Conduction electrons in Pd2CaSr7O12 (R32) was studied in HSE06+SOC, where its Seebeck coefficient at 600 K (doping 1e+18 per cm³) equals -814 μV/K, its Seebeck coefficient at 600 K (doping 1e+19 per cm³) equals -616 μV/K, its Seebeck coefficient at 600 K (doping 1e+20 per cm³) equals -418 μV/K and its Seebeck coefficient at 600 K (doping 1e+21 per cm³) equals -220 μV/K.

Within r2SCAN+SOC, positive charge carriers (holes) in Sn2CaF6 (P-1) is found to have a Seebeck coefficient at 600 K (doping 1e+18 per cm³) of 723 μV/K, a Seebeck coefficient at 600 K (doping 1e+19 per cm³) of 525 μV/K, a Seebeck coefficient at 600 K (doping 1e+20 per cm³) of 327 μV/K and a Seebeck coefficient at 600 K (doping 1e+21 per cm³) of 131 μV/K.

Positive charge carriers (holes) in BeHgSe2 (I-42d) was studied in HSE06+SOC, where its Seebeck coefficient at 600 K (doping 1e+18 per cm³) equals 604 μV/K, its Seebeck coefficient at 600 K (doping 1e+19 per cm³) equals 407 μV/K, its Seebeck coefficient at 600 K (doping 1e+20 per cm³) equals 223 μV/K and its Seebeck coefficient at 600 K (doping 1e+21 per cm³) equals 91 μV/K.

Conduction electrons in SnCuDy (P6_3mc) was studied in DFT-HSE06, where its Seebeck coefficient at 600 K (doping 1e+18 per cm³) equals -19 μV/K, its Seebeck coefficient at 600 K (doping 1e+19 per cm³) equals -19 μV/K, its Seebeck coefficient at 600 K (doping 1e+20 per cm³) equals -20 μV/K and its Seebeck coefficient at 600 K (doping 1e+21 per cm³) equals -22 μV/K.

Within HSE06+SOC, positive charge carriers (holes) in CuAu-ordered AlGaAs2 (P-4m2) is found to have a Seebeck coefficient at 600 K (doping 1e+18 per cm³) of 577 μV/K, a Seebeck coefficient at 600 K (doping 1e+19 per cm³) of 381 μV/K, a Seebeck coefficient at 600 K (doping 1e+20 per cm³) of 201 μV/K and a Seebeck coefficient at 600 K (doping 1e+21 per cm³) of 81 μV/K.

Positive charge carriers (holes) in anti-bixbyite magnesium nitride was studied in HSE06+SOC, where its Seebeck coefficient at 600 K (doping 1e+18 per cm³) equals 838 μV/K, its Seebeck coefficient at 600 K (doping 1e+19 per cm³) equals 640 μV/K, its Seebeck coefficient at 600 K (doping 1e+20 per cm³) equals 442 μV/K and its Seebeck coefficient at 600 K (doping 1e+21 per cm³) equals 244 μV/K.

Positive charge carriers (holes) in MoCaSr2O6 (Fm-3m) was studied in HSE06+SOC, where its Seebeck coefficient at 600 K (doping 1e+18 per cm³) equals 816 μV/K, its Seebeck coefficient at 600 K (doping 1e+19 per cm³) equals 617 μV/K, its Seebeck coefficient at 600 K (doping 1e+20 per cm³) equals 419 μV/K and its Seebeck coefficient at 600 K (doping 1e+21 per cm³) equals 224 μV/K.

Within r2SCAN+SOC, holes in Li2(BF4)F (I41/amd) (remark: The holes are so heavy that they may hop rather than move in bands, which the calculation assumes) is found to have a Seebeck coefficient at 600 K (doping 1e+18 per cm³) of 918 μV/K, a Seebeck coefficient at 600 K (doping 1e+19 per cm³) of 720 μV/K, a Seebeck coefficient at 600 K (doping 1e+20 per cm³) of 521 μV/K and a Seebeck coefficient at 600 K (doping 1e+21 per cm³) of 322 μV/K.

Conduction electrons in tetragonal bismuth titanate was studied in HSE06+SOC, where its Seebeck coefficient at 600 K (doping 1e+18 per cm³) equals -502 μV/K, its Seebeck coefficient at 600 K (doping 1e+19 per cm³) equals -306 μV/K, its Seebeck coefficient at 600 K (doping 1e+20 per cm³) equals -129 μV/K and its Seebeck coefficient at 600 K (doping 1e+21 per cm³) equals -64 μV/K.

Conduction electrons in strontium sulphide (Pm-3m) was studied in HSE06+SOC, where its Seebeck coefficient at 600 K (doping 1e+18 per cm³) equals -588 μV/K, its Seebeck coefficient at 600 K (doping 1e+19 per cm³) equals -391 μV/K, its Seebeck coefficient at 600 K (doping 1e+20 per cm³) equals -210 μV/K and its Seebeck coefficient at 600 K (doping 1e+21 per cm³) equals -80 μV/K.

Conduction electrons in RuBiTe (P2_1/c) was studied in r2SCAN+SOC (remark: The undoped crystal's own electrons and holes change the coefficient by 10 μV/K or more up to 10¹⁹ per cm³ at 600 K and up to 10²⁰ at 900 K, and the second set's often at heavier doping and lower temperature too. Those values hang on the gap, and on giving electrons and holes the same relaxation time. r2SCAN usually makes a gap too narrow. HSE06 gives these bands a gap of 0.76 eV), where its Seebeck coefficient at 600 K (doping 1e+18 per cm³) equals -171 μV/K, its Seebeck coefficient at 600 K (doping 1e+19 per cm³) equals -390 μV/K, its Seebeck coefficient at 600 K (doping 1e+20 per cm³) equals -238 μV/K and its Seebeck coefficient at 600 K (doping 1e+21 per cm³) equals -106 μV/K.

Within HSE06+SOC, positive charge carriers (holes) in barium calcium carbonate (P2_1/m) is found to have a Seebeck coefficient at 600 K (doping 1e+18 per cm³) of 723 μV/K, a Seebeck coefficient at 600 K (doping 1e+19 per cm³) of 524 μV/K, a Seebeck coefficient at 600 K (doping 1e+20 per cm³) of 327 μV/K and a Seebeck coefficient at 600 K (doping 1e+21 per cm³) of 142 μV/K.

Holes in La2Ta2O7F2 (C2/m) was studied in HSE06+SOC, where its Seebeck coefficient at 600 K (doping 1e+18 per cm³) equals 734 μV/K, its Seebeck coefficient at 600 K (doping 1e+19 per cm³) equals 536 μV/K, its Seebeck coefficient at 600 K (doping 1e+20 per cm³) equals 337 μV/K and its Seebeck coefficient at 600 K (doping 1e+21 per cm³) equals 138 μV/K.

Within r2SCAN+SOC, conduction electrons in CuHfGe (I4/mmm) (remark: The undoped crystal's own electrons and holes change the coefficient by 10 μV/K or more up to 10²¹ per cm³ at 300 K, up to 10²¹ at 600 K and up to 10²¹ at 900 K, and the second set's often at heavier doping and lower temperature too. Those values, of which some even have their sign reversed, hang on the overlap, and on giving electrons and holes the same relaxation time. HSE06 gives these bands no gap) is found to have a Seebeck coefficient at 600 K (doping 1e+18 per cm³) of 0 μV/K, a Seebeck coefficient at 600 K (doping 1e+19 per cm³) of 0 μV/K, a Seebeck coefficient at 600 K (doping 1e+20 per cm³) of 0 μV/K and a Seebeck coefficient at 600 K (doping 1e+21 per cm³) of 0 μV/K.

Within HSE06+SOC, positive charge carriers (holes) in Mo4Y2O15 (P2_1/c) (remark: The holes are so heavy that they may hop rather than move in bands, which the calculation assumes) is found to have a Seebeck coefficient at 600 K (doping 1e+18 per cm³) of 798 μV/K, a Seebeck coefficient at 600 K (doping 1e+19 per cm³) of 600 μV/K, a Seebeck coefficient at 600 K (doping 1e+20 per cm³) of 402 μV/K and a Seebeck coefficient at 600 K (doping 1e+21 per cm³) of 204 μV/K.

Holes in Sr(PF6)F (P-1) was studied in HSE06+SOC, where its Seebeck coefficient at 600 K (doping 1e+18 per cm³) equals 740 μV/K, its Seebeck coefficient at 600 K (doping 1e+19 per cm³) equals 541 μV/K, its Seebeck coefficient at 600 K (doping 1e+20 per cm³) equals 342 μV/K and its Seebeck coefficient at 600 K (doping 1e+21 per cm³) equals 139 μV/K.